With HSE06, we obtain for the (10-10) surface of Hf1 In1 Ir1 (P-62m) (15.5 Å slab) an electron work function of 4.23 eV.

With PBEsol, we obtain for the (11-20) surface of Pd1 Sb1 Sr1 (P63/mmc) (9.0 Å slab) an electron work function of 4.03 eV.

Calculations on the (0001) surface of Fe3 Pt1 (P63/mmc) (14.9 Å slab) with r2SCAN yield an electron work function of 5.03 eV.

With r2SCAN+SOC, we obtain for the (1 0 1) surface of Cu5 Ta1 (P4/mmm) (10.5 Å slab) an electron work function of 4.50 eV.

Calculations on the (0 0 1) surface of Al1 Cu1 Ni1 (Cmcm) (7.6 Å slab) with HSE06 yield an electron work function of 4.71 eV.

With HISS, we obtain for the (110) surface of Ti5Ni3 (P4/mmm) (4.2 Å film) an electron work function of 3.96 eV.

With mBEEF, we obtain for a freestanding sheet of Sc1 Se4 Te1 (C2/m) (thickness of 2 layers) an electron work function of 6.24 eV.

Calculations on the (1 1 0) surface of Co1 Ga1 Ni1 Ti1 (F-43m) (4.1 Å slab) with r2SCAN yield an electron work function of 4.21 eV.

With rMS-RPBEl, we obtain for the (1 0 0) surface of Fe1 Pt2 Zr5 (Pbam) (10.7 Å slab) an electron work function of 2.89 eV.

Calculations on the (1 1 0) surface of Co1 Mo1 Si1 (F-43m) (3.9 Å slab) with LDA yield an electron work function of 4.68 eV.

With OFR2, we obtain for the (1 0 1) surface of Ge2 Ru3 Ta1 (P4/mmm) (11.4 Å slab) an electron work function of 4.54 eV.

Calculations on the (10-10) surface of C14 Laves phase GdOs2 (4.6 Å slab) with PBEsol+SOC yield an electron work function of 3.08 eV.

With LDA, we obtain for the (1 0 1) surface of Ga1 Mn1 Si1 (I4/mmm) (8.7 Å slab) an electron work function of 4.03 eV.

Calculations on the (10-11) surface of Cu3 Si2 (R-3m) (9.3 Å slab) with N12 yield an electron work function of 4.32 eV.

Calculations on the (0 1 0) surface of ordered LaGa0.5Al2.5 (Amm2) (6.6 Å slab) with r2SCAN yield an electron work function of 3.37 eV.

Calculations on the (1 1 0) surface of Ba3 Cu2 Si4 (C2/m) (7.7 Å slab) with r2SCAN+SOC yield an electron work function of 2.93 eV.

Calculations on the (0 0 1) surface of Au4 Cu4 Sn1 (I4/m) (4.3 Å slab) with r2SCAN (remark: doubtful) yield an electron work function of 4.84 eV.

Calculations on the (0 0 1) surface of Co1 Ni5 (P2/m) (6.0 Å slab) with PBEsol yield an electron work function of 5.09 eV.

Calculations on the (001) surface of PdPS (P213) (5.8 Å film) with r2SCAN yield an electron work function of 5.20 eV.

With PBEsol, we obtain for the (1 1 0) surface of η-Mn3N2 (4.0 Å slab) (remark: not the ground state) an electron work function of 4.10 eV.

With r2SCAN, we obtain for the (11-20) surface of Ni2 Sb1 Sn1 (P-6m2) (5.9 Å slab) an electron work function of 4.55 eV.

With LDA, we obtain for a thin film exposing the (010) face of Ni5 Si1 (around 11 Å in thickness) (remark: doubtful) an electron work function of 4.36 eV.

With r2SCAN, we obtain for the (1 0 0) surface of Al1 Zn1 (P4/nmm) (9.8 Å slab) (remark: doubtful) an electron work function of 4.17 eV.

Calculations on the (10-11) surface of Cu2 Hf1 (P6/mmm) (20.1 Å slab) with r2SCAN+SOC yield an electron work function of 4.23 eV.

Calculations on a bismuth-on-selenium substitution (Bi_Se) (next to 3 Ga) in a sheet of ordered Ga0.5Al0.5Se (x_Bi = 5.56%) with N12 (remark: doubtful) yield an electron work function of 4.72 eV.

With MS0, we obtain for a (001) film of Fe2Pd6Ag (about 8 Å thick (on the ordered crystal's own axes)) an electron work function of 4.31 eV.

Calculations on the (100) surface of IrPdZnSn (I-4m2) (6.2 Å film) with r2SCAN+SOC yield an electron work function of 4.54 eV.

With BEEF-vdW, we obtain for the (1 0 0) surface of Ba3 Ge2 Mg1 (Ibam) (11.5 Å slab) an electron work function of 2.92 eV.

Calculations on a thin film exposing the (001) face of P4 V1 (~8 Å thick, outermost P replaced by As) with MGGAC yield an electron work function of 5.23 eV.

Calculations on the (100) surface of Sc2MoGa5 (I4mm) (15.3 Å film) with r2SCAN yield an electron work function of 4.43 eV.

With r2SCAN+SOC, we obtain for the (0001) surface of Ba3 Ca1 Sr3 (P63/m) (3.4 Å slab) an electron work function of 2.47 eV.

With LDA, we obtain for the (0 0 1) surface of Ir8 W1 (I4/mmm) (3.8 Å slab) an electron work function of 5.24 eV.